compound	case	theory	remark	result
the gas-phase reaction Ir(MeCp)(cod) → IrH(cod) + cyclo[C(CH2)CHCHCHCH]	cod: 1,5-cyclooctadiene	RPBE//PBE0-D3(BJ)	the same calculation in ωB97M-V missed its lab check on main-group barriers	activation enthalpy at 298 K (one step) 287.3 kJ/mol
gas-phase reaction BCl2(NHiPr) → BCl2(NH2) + propene	-	ωB97M(2)//PBE0-D3(BJ)	not checked against measurements	enthalpy of activation at 298 K (one step) 329.7 kJ/mol
gas-phase reaction Si(NEtMe)4 + H2O → Si(NEtMe)3(OH) + HNEtMe	-	ωB97M-V//PBE0-D3(BJ)	not checked against measurements; the barrier from the reactants' complex may be much higher	ΔH^‡ at 298 K for one step, referenced to isolated reactants 105.7 kJ/mol; Gibbs free energy of activation at 298 K and 1 bar (one step, relative to separated reactants) 157 kJ/mol; Gibbs free energy of activation at 500 K and 1 bar (one step, relative to separated reactants) 191 kJ/mol; Gibbs free energy of activation at 700 K and 1 bar (one step, relative to separated reactants) 225 kJ/mol
the gas-phase reaction Te(OiPr)2 → TeH(OiPr) + Me2CO	-	r²SCAN-D4//PBE0-D3(BJ)	not checked against measurements	enthalpy of activation at 298 K (one step) 160.9 kJ/mol
gas-phase oxidative addition CoCp(CO) + CH3CH2I → Co(C2H5)CpI(CO)	-	r²SCAN-D4//ωB97X-D3(BJ)	the same calculation in ωB97M-V missed its lab check on activation energies; backside and radical paths weren't searched	H(TS) − H(separated reactants) at 298 K on the triplet (S = 1) surface 23.6 kJ/mol
the gas-phase ligand exchange GeCl4 + Al(N(CH3)2)3 → GeCl3N(CH3)2 + Al(N(CH3)2)2Cl	-	r²SCAN-D4//ωB97X-D3(BJ)	not checked against measurements	ΔH‡(298 K) relative to separated reactants on the singlet surface -1.2 kJ/mol
gas-phase oxidative addition IrCp(CO) + HCl → IrHCpCl(CO)	-	r²SCAN-D4//ωB97X-D3(BJ)	the same calculation in ωB97M-V missed its lab check on activation energies; strong spin-orbit coupling is left out	H(TS) − H(separated reactants) at 298 K on the triplet (S = 1) surface -2.1 kJ/mol
gas-phase reaction SeEt2 → SeHEt + C2H4	-	PBE0-D3(BJ)	not checked against measurements	enthalpy of activation at 298 K (one step) 246.2 kJ/mol; entropy of activation at 298 K and 1 bar (one step) 12 J/(mol K)
gas-phase reaction AlMe3 + HF → AlMe2F + CH4	-	CCSD(T)//PBE0-D3(BJ)	not checked against measurements; the reactants first form a complex; the barrier from the reactants' complex may be much higher	ΔH^‡ at 298 K for one step, referenced to isolated reactants -22.0 kJ/mol
the gas-phase reaction Ge(NEt2)4 + HF → GeF(NEt2)3 + HNEt2	-	r²SCAN-D4//PBE0-D3(BJ)	not checked against measurements; the reactants first form a complex; the barrier from the reactants' complex may be much higher	ΔH^‡ at 298 K for one step, referenced to isolated reactants -13.5 kJ/mol
gas-phase reaction Zn(NEtMe)2 + NH3 → Zn(NH2)(NEtMe) + HNEtMe	-	CCSD(T)//PBE0-D3(BJ)	not checked against measurements; the saddle lies below the separated products; the barrier from the reactants' complex may be much higher	ΔH^‡ at 298 K for one step, referenced to isolated reactants -2.1 kJ/mol
gas-phase reaction Al(iPr-amd)I2 → Al(CH3)I2 + CH3CH(CH3)NCNCH(CH3)CH3	iPr-amd: N,N'-diisopropylacetamidinate	ωB97M-V//PBE0-D3(BJ)	this method missed its lab check on main-group barriers; the saddle lies below the separated products; a bond opens before this saddle, over an unknown barrier	activation enthalpy at 298 K (one step) 258.5 kJ/mol
gas-phase reaction MoO2HCl → MoO2 + HCl	-	r²SCAN-D4//PBE0-D3(BJ)	not checked against measurements; the saddle lies below the separated products; the products need a change of spin	enthalpy of activation at 298 K (one step) 263.8 kJ/mol
the gas-phase protolysis In(CH3)3 + HCOOH → In(HCOO)(CH3)2 + CH4	-	r²SCAN-D4//ωB97X-D3(BJ)	the same calculation in ωB97M-V missed its lab check on activation energies	ΔH‡(298 K) relative to separated reactants on the singlet surface -48.6 kJ/mol
gas-phase reaction Ru(C2H5)Cp(CO) + Si(OH)(NH2)3 → RuH(OSi(NH2)3)(C2H5)Cp(CO)	second reactant: a molecular model of a silanol on nitride; surface modeled: silicon nitride	PW6B95-D3(BJ)//ωB97X-D3(BJ)	not checked against measurements	ΔH‡(298 K) relative to separated reactants on the singlet surface 87.7 kJ/mol
gas-phase reaction Rh(MeCp)(chd) + NH3 → Rh(NH2)(chd) + MeCpH	chd: 1,3-cyclohexadiene	r²SCAN-D4//PBE0-D3(BJ)	not checked against measurements; the saddle lies below the separated products; the barrier from the reactants' complex may be much higher	ΔH^‡ at 298 K for one step, referenced to isolated reactants 131.2 kJ/mol
the gas-phase ligand exchange BCl3 + Zn(C2H5)2 → BCl2CH2CH3 + Zn(C2H5)Cl	-	CCSD(T)//ωB97X-D3(BJ)	not checked against measurements; its basis overbinds saddles with such heavy atoms, so the barrier is probably too low	ΔH‡(298 K) relative to separated reactants on the singlet surface 12.6 kJ/mol
gas-phase reaction Ti(OEt)4 + H2S → Ti(OEt)3(SH) + EtOH	-	ωB97M(2)//PBE0-D3(BJ)	not checked against measurements; the saddle lies below the separated products; the barrier from the reactants' complex may be much higher	ΔH^‡ at 298 K for one step, referenced to isolated reactants 23.2 kJ/mol
SiHCl3 + CH3CH(CH3)OH → SiCl3OCH(CH3)2 + H2 (gas-phase protonolysis)	-	CCSD(T)//ωB97X-D3(BJ)	the same calculation in ωB97M-V missed its lab check on activation energies	ΔH‡(298 K) relative to separated reactants on the singlet surface 115.3 kJ/mol
gas-phase protolysis MoH2Cp2 + HCOOH → MoH(HCOO)Cp2 + H2	-	PBE0-D3(BJ)//ωB97X-D3(BJ)	the same calculation in ωB97M-V missed its lab check on activation energies	ΔH‡(298 K) relative to separated reactants on the singlet surface 137.9 kJ/mol
gas-phase reaction B(NEtMe)3 → BH(NEtMe)2 + MeN=CHMe	-	CCSD(T)//PBE0-D3(BJ)	not checked against measurements	enthalpy of activation at 298 K (one step) 287.0 kJ/mol
the gas-phase reaction SiH3(NiPr2) + H2O → SiH2(NiPr2)(OH) + H2	-	ωB97M(2)//PBE0-D3(BJ)	not checked against measurements; the barrier from the reactants' complex may be much higher	ΔH^‡ at 298 K for one step, referenced to isolated reactants 137.5 kJ/mol
gas-phase reaction RuCp(dmpd) + NH3 → RuCp(NH2) + Hdmpd	dmpd: 2,4-dimethylpentadienyl	r²SCAN-D4//PBE0-D3(BJ)	not checked against measurements; the saddle lies below the separated products; the barrier from the reactants' complex may be much higher	ΔH^‡ at 298 K for one step, referenced to isolated reactants 68.4 kJ/mol
gas-phase reaction BCl2(OtBu) → BCl2(OH) + Me2C=CH2	-	PBE0-D3(BJ)	not checked against measurements	enthalpy of activation at 298 K (one step) 186.5 kJ/mol; entropy of activation at 298 K and 1 bar (one step) 28 J/(mol K)
gas-phase reaction cyclo[C(CH2CH3)CH2CH2CH2CH] → cyclo[C(CH2CH3)CHCH2CHCH] + H2	-	RPBE//PBE0-D3(BJ)	the same calculation in ωB97M-V missed its lab check on main-group barriers	activation enthalpy at 298 K (one step) 217.1 kJ/mol
gas-phase reaction GaH2(OH) → GaH + H2O	-	ωB97M-V//PBE0-D3(BJ)	not checked against measurements	enthalpy of activation at 298 K (one step) 242.5 kJ/mol; one-step free-energy barrier, ΔG‡, at T = 298 K and p = 1 bar 239 kJ/mol; one-step free-energy barrier, ΔG‡, at T = 500 K and p = 1 bar 237 kJ/mol; one-step free-energy barrier, ΔG‡, at T = 700 K and p = 1 bar 236 kJ/mol
reaction of ZrCl4 with Si2H6 to form Zr(SiH3)Cl3 and SiH3Cl in the gas phase	-	PW6B95-D3(BJ)//ωB97X-D3(BJ)	not checked against measurements	ΔH‡(298 K) relative to separated reactants on the singlet surface 128.1 kJ/mol
the gas-phase reaction Hf(CH3O)3Cp + cyclo[OSiH2OSiH2OSiH2] → Hf(OSiH2OSiH2OSiH2OCH3)(CH3O)2Cp	second reactant: a molecular model of a siloxane ring of three Si; surface modeled: silica	r²SCAN-D4//ωB97X-D3(BJ)	not checked against measurements	ΔH‡(298 K) relative to separated reactants on the singlet surface -34.2 kJ/mol
gas-phase reaction C6H5NH2 + SiH(NH2)3 → H2 + Si(NH2)3(NHC6H5)	second reactant: a molecular model of a hydride on nitride; surface modeled: silicon nitride	r²SCAN-D4//ωB97X-D3(BJ)	not checked against measurements	ΔH‡(298 K) relative to separated reactants on the singlet surface 124.9 kJ/mol
gas-phase reaction Si(CH3)3(OCH(CH2N(CH3)2)(CH3)) → CH3N(CH3)CH2CHCH2 + Si(CH3)3(OH)	-	rev-vdW-DF2//PBE0-D3(BJ)	the same calculation in ωB97M-V missed its lab check on main-group barriers	activation enthalpy at 298 K (one step) 224.5 kJ/mol
gas-phase oxidative addition MoCp2 + SiH2Cl2 → MoH(SiHCl2)Cp2	-	PBE0-D3(BJ)//ωB97X-D3(BJ)	the same calculation in ωB97M-V missed its lab check on activation energies	H(TS) − H(separated reactants) at 298 K on the triplet (S = 1) surface -9.6 kJ/mol
gas-phase abstraction Ru(PhEt)(chd) + CH3 → Ru(cyclo[C(CHCH3)CHCHCHCHCH])(chd) + CH4	PhEt: ethylbenzene, chd: 1,3-cyclohexadiene	PW6B95-D3(BJ)//ωB97X-D3(BJ)	the same calculation in ωB97M-V missed its lab check on activation energies	enthalpy barrier at 298 K with respect to the free reactants on the doublet potential energy surface 27.8 kJ/mol